Computed values

- amorphous InGaZnO4 with 6.9 OH per nm², C atom (in a molecule with no bond to the surface; bonded to O and Mo; one of 6 alike) of intact adsorbed Mo(CO)6, coverage 0.86 per nm²: PBEsol ΔSCF on r2SCAN+rVV10 geometries (remark: not checked against measurements; one small patch, and a learned potential made the glass; the surface is metastable, as it has a lower form) core-level C 1s binding-energy shift (relative to C bonded to O and Mo in gaseous hexacarbonylmolybdenum) -1.25 eV
- Al3Ru2 [I4/mmm], Hf diffusing by the vacancy mechanism, substituting for Al, as a complex with a vacant Al site: r²SCAN (remark: not checked against measurements; a lower, disordered structure isn't counted; an upper bound; activation energies built on it missed their lab check) migration barrier (within the (001) plane) 1.51 eV, upper bound on the migration barrier (in all three dimensions) 3.95 eV, top of the highest hop in which the guest moves (above the lowest guest-vacancy pair) 1.05 eV
- oxygen vacancy with 2 incorporated hydrogen atoms near the interface of amorphous La2O3 on amorphous SiO2, 1.8 Å from interface 1 on the amorphous La2O3 side: r²SCAN (remark: one site in one model; the defect moves or rebonds away from this site; a lower structure may be missing; the passivant doesn't stay bonded at the defect; an unsure charge correction; its depth differs with its charge; not checked against measurements) binding energy (positive if bound) relative to 2 free H atoms (Fermi level at the VBM of amorphous La2O3) 9.18 eV, binding energy (positive if bound) relative to 2 free H atoms (Fermi level at mid-gap of amorphous La2O3) 5.45 eV
- interstitially incorporated Re in amorphous Zr41Si11N48, relaxed from the largest voids, site-averaged: RPBE on r2SCAN geometries (remark: not checked against measurements; a learned potential made the glass) solution energy (against bulk Re) 1.81 eV
- hydroxylated α-Al2O3(0001) (5.1 terminal OH/nm², 5.1 bridging OH/nm²), surface O atom (bonded to 2 H and Al; donating an H bond to Cl; level with the adsorbate-free surface's top heavy atom; one of 2 alike) beside reacted HCl (split into Cl (with no bond to the surface) and H (on O)), adsorbate coverage of 0.73 per nm²: r2SCAN on r2SCAN+rVV10 geometries (remark: other products may be lower) Bader charge of O (ground state) -1.38 e, Bader charge of O (with the core hole, counting its charge) -0.99 e, range of the initial-state O 1s shifts over the like atoms (highest less lowest) 0.28 eV
- monoclinic HfO2 [P21/c], In on Hf's site next to interstitial Cu, charge +1, spin 1/2, about C1 symmetry, nucleus: O with 1 Cu at 1.90 Å, 2 Hf at 2.09 to 2.17 Å and 1 In at 2.25 Å, 1.9 Å from the atom with the most spin: HSE isotropic ¹⁷O hyperfine coupling a -34.1 MHz, axial ¹⁷O hyperfine coupling b (A∥ = a + 2b) -16.5 MHz, quadrupole coupling eQVzz/h of ¹⁷O -3.21 MHz, field-gradient asymmetry η 0.43, net spin on the atom (in its Voronoi cell) 0.090 electrons, net s spin on the atom (in its PAW sphere) 0.004 electrons
- quartz-type GeO2, (Hf(Ge)–V(O)) defect complex, ground-state structure at each charge state q: r²SCAN (remark: the pair may not be bound; its two charges lie on unlike sites or axes; not checked against measurements) transition level above valence band (+2/0) 2.41 eV, pressure coefficient of the transition level's height above the valence band (+2/0) -6 meV/GPa, pressure coefficient of the transition level's depth below the conduction band (+2/0) 48 meV/GPa
- a-In–Ga–Zn–O with cation ratio In:Ga:Zn = 1:1:4, Zn atom (bonded to 4 O; 2.48 Å from the defect) (the higher in coupling of 2 such) at interstitial H (charge -1; as a hydroxyl; nearest metals Zn at 2.5 Å, Zn at 2.5 Å, Zn at 2.5 Å, Zn at 2.8 Å and Ga at 3.2 Å): HSE06 on r2SCAN geometries (remark: such values missed their lab check; a learned potential made the glass; it may ionize in a larger cell; metals trap two of the electrons, and in HSE06 such forms are almost never as stable as charge +1) quadrupole coupling C_Q of ⁶⁷Zn 20.2 MHz
- Ge-I, point defect I(Ge), charge state +1, free-carrier scattering neglected, defect concentration 1 × 10²⁰ cm⁻³: PBEsol (partly with r2SCAN force constants) + T-matrix and Boltzmann transport (remark: the same calculation in r2SCAN missed its lab check on dopants that give free carriers; rough, as its electronic state depends on the k-points; the host's gap nearly or wholly closes in this functional; the force constants are rough) lattice thermal conductivity at 300 K (with only the defect's mass change) 43.2 W/(m K), lattice thermal conductivity at 300 K (with only the defect's force-constant change) 24.2 W/(m K)
- bare SnO2(110) in the rutile structure, ordered monolayer of the amine C4H11N (R-NH2 → RNH2*, R = butyl): r2SCAN+rVV10 on rev-vdW-DF2 geometries (remark: not checked against measurements; sensitive to the slab's thickness; a small difference, which magnifies errors; at one density or more, not every molecule is bonded to the surface) reaction energy per added molecule (on going from 3.11 to 4.66 per nm², negative if favourable) -0.5 eV
- SiH3 adsorbed on Ir(111) precovered with hexafluoroacetylacetonate at 1.9 per nm², 1.61 nm² cell, hfac: hexafluoroacetylacetonate: optB88-vdW//rev-vdW-DF2 (remark: the same calculation in rev-vdW-DF2 missed its lab check on clean surfaces; a bond is so stretched that an adsorbate may be little more than its pieces; an adsorbed state may be short-lived) formation energy (against SiH4(g) and H2(g)) -1.52 eV
- α-cristobalite SiO2(101) surface with 4.9 single silanol groups per nm², loss peak (mostly the B-O stretch of O bonded to B and Si) in the infrared difference spectrum (after less before, reacting groups only, field normal to the surface, 20 cm-1 line width) of the step B-O-H* + Hf(NMe2)4 → B-O-Hf(NMe2)3* + HNMe2 (earlier: BCl3 binds at O-H and loses Cl as HCl, then H2O replaces the grafted group's Cl with OH, releasing HCl (twice)), A_cell = 1.6 nm²: r2SCAN+rVV10 (remark: such values missed their lab check in r2SCAN+rVV10; the product may have lower forms) harmonic wavenumber 1428 cm-1
- ZnMgO2 [Pmc2_1], point defect Cu(i), ordered alloy, at the chemical-potential limit that minimizes the defect formation energy, μ_Cu = 0 eV referenced to the element: r2SCAN with HSE06 band edges + a hydrogenic model with r2SCAN's band mass (remark: a lower state may be missing; not checked against measurements) formation energy with Fermi level at valence band top (charge 0) 3.98 eV
- InP (F-43m) with Hg replacing 1.56% of the In atoms (3.1×10²⁰ cm⁻³), ordered neutral dopants, r2SCAN+rVV10 lattice parameters of the pristine host, spin-orbit coupling neglected: LAK on r2SCAN geometries (remark: not checked against measurements) shift of the valence band edge on doping (aligned at the host's cores) 0.091 eV, spectral weight kept by the valence band edge 86 %, share of the valence band edge on Hg 4.2 %, shift of the conduction band edge on doping (aligned at the host's cores) 0.016 eV, spectral weight kept by the conduction band edge 100 %, share of the conduction band edge on Hg 0.5 %
- encounter complex in the gas-phase protolytic reaction of TaBr5 with CH3CH2OH yielding Ta(CH3CH2O)Br4 and HBr, total electron spin 0: ωB97X-D3(BJ) Ta-Br distance (bond that the reaction breaks) 2.50 Å, Ta-Br Mayer bond order (bond that the reaction breaks) 1.03, H-O distance (bond that the reaction breaks) 0.97 Å, H-O Mayer bond order (bond that the reaction breaks) 0.91, Ta-O distance (bond that the reaction forms) 2.26 Å, Ta-O Mayer bond order (bond that the reaction forms) 0.40
- H/Ru(0001) (1 ML, fcc hollow), Cl atom (bonded to Si; one of 2 alike) of intact adsorbed SiCl2, adsorbate coverage of 0.99 per nm²: r2SCAN ΔSCF on r2SCAN+rVV10 geometries (remark: not checked against measurements; a bond of the surface opens) core-level Cl 2p3/2 binding-energy shift (relative to Cl bonded to Si in gaseous SiCl2, after adding the adsorbate-free surface's work function) -2.26 eV, initial-state part of the Cl 2p3/2 shift (relative to Cl bonded to Si in gaseous SiCl2, after adding the adsorbate-free surface's work function) -0.22 eV, final-state (screening) part of the Cl 2p3/2 shift (relative to Cl bonded to Si in gaseous SiCl2, after adding the adsorbate-free surface's work function) -2.04 eV